DFT results

According to r2SCAN, AgSbO3 (No. 12) (remark: doubtful: two programs disagree under PBEsol) has a β (conventional cell) of 114.2 °.